Simulation summary

r²SCAN gives an Au-on-Cu substitution (site 1 of 2) in Cu3Sr in R-3m (on 1 of 24 sublattice sites) a lattice constant a of 4.206 Å, a lattice constant c of 15.68 Å, a mean distance from the doped site to its 6 nearest neighbours of 2.539 Å and a change in volume per atom of 1.113 %. GGA-PBEsol gives TiFe3Al2 in P4/mmm a lattice constant a of 2.884 Å, a lattice constant c of 8.544 Å, a density of 6.296 g/cm³, a mean distance to the nearest neighbour of 2.481 Å and a shortest distance between two atoms of 2.476 Å. HSE gives a W-on-Mg substitution in LiNbO3-type TiMgO3 (on 1 of 8 sublattice sites) a lattice constant a of 5.084 Å, a lattice constant c of 13.71 Å, a mean distance from the doped site to its 6 nearest neighbours of 2.093 Å and a change in volume per atom of 1.008 %. HSE predicts that a Mg-on-Ca substitution (site 1 of 3) in Ca6Si2O in P2_1/c (on 1 of 24 sublattice sites) has a lattice constant a of 6.774 Å, a lattice constant b of 6.921 Å, a lattice constant c of 11.72 Å, a mean distance from the doped site to its nearest neighbour of 2.762 Å and a change in volume per atom of -0.674 %. r²SCAN predicts that a Co-on-Cu substitution in Cu3N in Pm-3m (on 1 of 24 sublattice sites) has a lattice constant a of 3.787 Å, a mean distance from the doped site to its 2 nearest neighbours of 1.872 Å and a change in volume per atom of -0.143 %. r2SCAN+D3(BJ) gives Ta2W4PS9Se2 in P1 (close pair) a lattice constant a of 9.127 Å, a lattice constant b of 9.193 Å, a lattice constant c of 10.25 Å and a shortest distance between the two P atoms of 2.297 Å. r2SCAN+rVV10 gives Si substituting for Bi in GeBi2Te4 in R-3m (1 in 8) a lattice constant a of 4.287 Å, a lattice constant c of 41.74 Å, a mean distance from the doped site to its 6 nearest neighbours of 2.993 Å and a change in volume per atom of -2.738 %. r²SCAN predicts that ZnBaP in C2/m has a lattice constant a of 11.84 Å, a lattice constant b of 4.172 Å, a lattice constant c of 6.739 Å, a density of 4.665 g/cm³, a mean distance to the nearest neighbour of 2.674 Å and a β of the conventional cell of 91.14 °. HSE predicts that ordered CdSe0.5Te0.5 in I-42d has a lattice constant a of 6.352 Å, a lattice constant c of 12.69 Å, a density of 5.594 g/cm³, a mean distance to the nearest neighbour of 2.713 Å and a shortest distance between two atoms of 2.674 Å. r²SCAN predicts that GaNb2C in R3m has a lattice constant a of 3.113 Å and a lattice constant c of 20.57 Å. r²SCAN gives La substituting for Sr in SrAuAg in Pnma (1 in 8) a lattice constant a of 7.584 Å, a lattice constant b of 4.720 Å, a lattice constant c of 8.321 Å, a mean distance from the doped site to its 16 nearest neighbours of 3.528 Å and a change in volume per atom of -0.256 %. r2SCAN+rVV10 gives Pb2CaO2Cl2 in C2/m a lattice constant a of 12.80 Å, a lattice constant b of 3.812 Å, a lattice constant c of 7.831 Å, a density of 5.943 g/cm³, a mean distance to the nearest neighbour of 2.401 Å and a β of the conventional cell of 125.4 °.